Simulation summary

HSE06 hybrid DFT run on monoclinic ZrO₂, N–C defect pair (N_{O}–C_{O}), charge +2, spin 1/2, on the O site with 3 Zr at a mean 2.09 Å and the O site with 3 Zr at a mean 2.09 Å, about C1 symmetry, nucleus: Zr with 5 O at 2.06 to 2.18 Å, 1 N at 2.28 Å and 1 C at 2.29 Å, 2.29 Å from the atom with the most spin (remark: not checked against measurements) finished: C_Q(⁹¹Zr) = 33.3 MHz, η = 0.55
r2SCAN on HSE06 geometries run on ZrSiO₄ [I4₁/amd], vacancy–F defect pair (V_{Zr}–F_{O}), charge 0, spin 1/2, about C1 symmetry, nucleus: Zr with 8 O at 2.13 to 2.28 Å, 4.16 Å from the atom with the most spin (remark: this charge is never the stable one) finished: C_Q(⁹¹Zr) = -15.8 MHz, Voronoi atomic spin population ρ = 0.000 electrons
PBEsol on HSE06 geometries run on HfZrO4 [Pc], Ta on Hf's site next to interstitial H, polar orthorhombic phase, Hf and Zr in alternate (001) planes, charge +1, spin 1/2, about C1 symmetry, nucleus: Zr with 7 O at 2.04 to 2.25 Å, 3.46 Å from the atom with the most spin (remark: not checked against measurements; this charge is never the stable one; the sign means little, as η is near 1) finished: C_Q(⁹¹Zr) = -19.7 MHz